Calculated properties

Calculations on the InP–GaAs0.6875Sb0.3125 heterointerface grown on InP(001) with HSE06 with spin–orbit coupling yield a conduction band offset ΔEc (positive if lower in the first layer) of -0.004 eV, a valence band offset ΔEv (positive if lower in the second layer) of -0.752 eV, a calculated band gap of the first layer of 1.384 eV and a calculated band gap of the second layer of 0.628 eV.
Calculations on the AlAs0.75Sb0.25–AlAs heterointerface grown on GaAs(001) with HSE06 with spin–orbit coupling yield a conduction band offset ΔEc (positive if lower in the first layer) of 0.053 eV, a valence band offset ΔEv (positive if lower in the second layer) of 0.512 eV, a calculated band gap of the first layer of 1.406 eV and a calculated band gap of the second layer of 1.971 eV.
With HSE06 with spin–orbit coupling, we obtain for In0.875Al0.0625Ga0.0625Sb/In0.5625Al0.3125Ga0.125Sb on In0.9375Ga0.0625Sb(001) a conduction band offset ΔEc (positive if lower in the first layer) of 0.232 eV, a valence band offset ΔEv (positive if lower in the second layer) of 0.035 eV, a calculated band gap of the first layer of 0.138 eV and a calculated band gap of the second layer of 0.404 eV.
Calculations on K0.5Na0.5SbO3/La0.5Bi0.5Al0.75In0.25O3 on SrTiO3(001) with a dielectric-dependent hybrid with spin–orbit coupling (remark: this method failed a lab check: barrier for electrons) yield a conduction band offset ΔEc (positive if lower in the first layer) of 2.865 eV.
Calculations on the In0.625Al0.375P–In0.125Al0.875As heterointerface grown on GaAs(001) with HSE06 with spin–orbit coupling yield a conduction band offset ΔEc (positive if lower in the first layer) of -0.097 eV, a valence band offset ΔEv (positive if lower in the second layer) of -0.220 eV, a calculated band gap of the first layer of 2.185 eV and a calculated band gap of the second layer of 1.869 eV.
Calculations on the CdSe0.75Te0.25–Hg0.3125Mg0.6875Se0.1875Te0.8125 heterointerface grown on MgS0.125Te0.875(001) with HSE06 with spin–orbit coupling yield a conduction band offset ΔEc (positive if lower in the first layer) of 0.505 eV, a valence band offset ΔEv (positive if lower in the second layer) of -0.033 eV, a calculated band gap of the first layer of 1.111 eV and a calculated band gap of the second layer of 1.583 eV.
With HSE06 with spin–orbit coupling, we obtain for the In0.1875Al0.6875Ga0.125N–Al0.25Ga0.75N heterointerface grown on GaN(10−10) a conduction band offset ΔEc (positive if lower in the first layer) of 0.072 eV, a calculated band gap of the first layer of 3.734 eV and a calculated band gap of the second layer of 3.620 eV.
Calculations on the Al0.6875Ga0.3125As0.75Sb0.25–Al0.9375Ga0.0625As0.75Sb0.25 heterointerface grown on GaAs(001) with HSE06 with spin–orbit coupling yield a conduction band offset ΔEc (positive if lower in the first layer) of -0.134 eV, a valence band offset ΔEv (positive if lower in the second layer) of 0.115 eV, a calculated band gap of the first layer of 1.427 eV and a calculated band gap of the second layer of 1.408 eV.
With HSE06 with spin–orbit coupling, we obtain for the Hg0.4375Zn0.1875Mg0.375S–Hg0.125Zn0.875Se heterointerface grown on ZnS0.5Te0.5(001) a conduction band offset ΔEc (positive if lower in the first layer) of 0.422 eV, a valence band offset ΔEv (positive if lower in the second layer) of -0.635 eV, a calculated band gap of the first layer of 2.050 eV and a calculated band gap of the second layer of 1.837 eV.
With HSE06 with spin–orbit coupling, we obtain for the In0.25Ga0.75N–In0.125Ga0.875N heterointerface grown on Mg0.25Zn0.75O(0001) a conduction band offset ΔEc (positive if lower in the first layer) of 0.282 eV, a calculated band gap of the first layer of 2.292 eV and a calculated band gap of the second layer of 2.682 eV.
Calculations on the AgNbO3–KNbO3 heterointerface grown on AgNbO3(001) with a dielectric-dependent hybrid with spin–orbit coupling (remark: this method failed a lab check: barrier for electrons) yield a conduction band offset ΔEc (positive if lower in the first layer) of -0.065 eV.
With HSE06 with spin–orbit coupling, we obtain for the AlAs0.5Sb0.5–In0.875Ga0.125As heterointerface grown on InP(001) a conduction band offset ΔEc (positive if lower in the first layer) of -1.062 eV, a valence band offset ΔEv (positive if lower in the second layer) of -0.134 eV, a calculated band gap of the first layer of 1.566 eV and a calculated band gap of the second layer of 0.369 eV.